Simulation summary

Compound, Space group, Case, Functional, Remark, Result
rhombohedral Ac3BiS3, R3c, -, r2SCAN+rVV10, -, density 8.03 g/cm³; energy above competing phases 65 meV/atom; cohesive energy 5.44 eV/atom
trigonal GeTc2O6, P-31m, -, r2SCAN meta-GGA, -, net moment 0.00 μB/atom
orthorhombic ZnSnSiO5, Pnnm, -, r2SCAN+rVV10, -, energy of formation -2.18 eV/atom
C15b MgCu4Sn, -, -, r2SCAN meta-GGA, -, shear modulus 64 GPa; Young's modulus 162 GPa
orthorhombic BaLa5Ir3, Pnma, -, r2SCAN meta-GGA, -, largest atomic moment 0.16 μB; magnetisation 0.00 T; size of the spin polarisation at Fermi level 0.00 %; lead of parallel spins over the best other order -6 meV per magnetic atom
monoclinic ScCrF5, P21/c, -, r2SCAN+U, -, volume 14.8 Å³/atom
rhombohedral Ho3CrO6, R-3, -, r2SCAN+U, 4f moments left out; the magnetic order is undecided, largest atomic moment 2.51 μB; magnetisation 0.26 T; lead of parallel spins over the best other order 0.0 meV per magnetic atom
hexagonal Hf2Co3As, P63/mmc, -, r2SCAN meta-GGA, -, net moment 0.00 μB/atom
rhombohedral Y2Te2S, R-3m, -, r2SCAN+rVV10, -, density 5.08 g/cm³; energy above competing phases 143 meV/atom; cohesive energy 5.14 eV/atom
tetragonal Zr2Co2Cd, P4/mbm, -, r2SCAN meta-GGA, -, volume 17.3 Å³/atom
trigonal CrMoO3, P-3, -, r2SCAN+U, -, bulk modulus 210 GPa
Ba2PdMoTe4, P1, -, r2SCAN meta-GGA, -, volume 34.7 Å³/atom
orthorhombic HfGe2N4, Pnma, -, r2SCAN meta-GGA, -, volume 13.1 Å³/atom
triclinic BaCoGaN2, P1, -, r2SCAN meta-GGA, -, volume 17.1 Å³/atom
tetragonal Y2Rh3AuHg2, P-4m2, (001)-oriented surface, r2SCAN+rVV10, -, surface energy 1.56 J/m2
Cs4WS5, P21/m, -, a fit to the RPA's screening (on r2SCAN's bands), -, inverse range of the screening 1.10 Å⁻¹
orthorhombic In2Sn2S5, Pmmn, -, r2SCAN+rVV10, -, density 4.76 g/cm³; energy above competing phases 70 meV/atom; cohesive energy 3.66 eV/atom
hexagonal La2Be2GeSi, P-6m2, -, r2SCAN meta-GGA, -, density 5.32 g/cm³; energy above competing phases 6 meV/atom; cohesive energy 4.66 eV/atom; states at Fermi level 0.36 per eV per atom
NiRuCuZn3, Amm2, -, r2SCAN meta-GGA, -, net moment 0.00 μB/atom
Ti2TcO6, C2/m, -, r2SCAN meta-GGA, -, net moment 0.00 μB/atom
Mo2Si2O7, C2/m, -, r2SCAN+U, -, energy of formation -2.55 eV/atom
monoclinic Pd3InAs3, Cm, -, r2SCAN+rVV10, -, energy of formation -0.32 eV/atom
orthorhombic CuInO(AsO4), Pnnm, -, r2SCAN+rVV10, -, volume 13.9 Å³/atom
tetragonal TaFe4P2, P42/mnm, (211)-oriented surface, r2SCAN meta-GGA, -, surface energy 1.62 J/m2
monoclinic yttrium zirconate, Pm, -, r2SCAN meta-GGA, -, volume 13.0 Å³/atom
monoclinic Ba2Ca3O5, C2/m, -, r2SCAN+rVV10, -, density 4.86 g/cm³; energy above competing phases 31 meV/atom; cohesive energy 5.60 eV/atom
orthorhombic Mo4Si, Cmmm, -, r2SCAN meta-GGA, -, volume 14.9 Å³/atom
tetragonal BaTi3N4, P4/nmm, (001)-oriented surface, r2SCAN meta-GGA, -, surface energy 0.40 J/m2
monoclinic Ca2TaWO6, P21/c, (010)-oriented surface, r2SCAN meta-GGA, -, surface energy 1.44 J/m2
CaAg4MgO4, C2221, -, "a learned potential, harmonic, on a structure that the potential relaxed and DFT didn't", -, "lowest optical phonon at Γ (negative if imaginary) by a learned potential 52 cm⁻¹; highest phonon at Γ without the LO shift by a learned potential 560 cm⁻¹; lowest phonon among the waves that double the cell (negative if imaginary) by a learned potential 42 cm⁻¹; most imaginary phonon (negative, or 0 if there is none) by a learned potential 0 cm⁻¹; top of the phonon spectrum by a learned potential 616 cm⁻¹; mean phonon frequency by a learned potential 267 cm⁻¹"
tetragonal V2MnIn5, P4/mbm, -, r2SCAN meta-GGA, -, energy of formation 0.01 eV/atom
trigonal SrSb2Te4, P3121, -, r2SCAN+rVV10, -, calculated band gap 1.25 eV